PET-MAD-S 1.6 (machine-learned potential) gives Cu2ZnSiS3Se(010) in Cm (3.7 Å film) a surface formation energy of 0.56 J m-2.